Calculated properties

| Formula | Symmetry | System | Functional | Remark | Result |
|---|---|---|---|---|---|
| Ru2AsS | Pmm2 | cell parameters taken from Ru2PS | PBEsol | - | density of states within about 0.2 eV of the Fermi energy 0.587 states/eV per atom; avg. Fermi velocity v_F 3.187 10⁵ m/s |
| NaV2O5 | Pmmn | - | r²SCAN | doubtful: it includes the strain energy of another functional's geometry | formation energy from the elements -2.6 eV/atom |
| Li8PbGeO8 | Amm2 | - | SevenNet-0 (machine-learned potential) | - | minimum optical phonon frequency ω_min at the Γ point (imaginary modes negative) 80.59 cm-1 |
| indium aluminum nitride (InAlN2) | P3m1 | - | LDA | - | formation energy from the elements -0.8 eV/atom |
| VO2(R) | - | -1.2% uniaxial strain parallel to [001] | PBE | - | magnetic moment per atom 0.3 μ_B/atom |
| GeSi3O8 | C2/m | +0.75% biaxial strain in the (100) plane | PBEsol | - | directionally averaged hole effective mass (harmonic mean) 1.242 m0; energy relative to the unstrained structure 1.404 meV per atom; average in-plane stress (tensile positive) 3.981 GPa |
| cesium tantalum niobium oxide (Cs2TaNbO6) | P4/mmm | - | r²SCAN | doubtful | directionally averaged hole effective mass (harmonic mean) 0.611 m0 |
| In3GaO6 | R3 | +1% biaxial strain in the (0001) plane | PET-OMat-S+D3(BJ) (machine-learned potential) | - | energy relative to the unstrained structure 2.475 meV per atom; average in-plane stress (tensile positive) 3.229 GPa |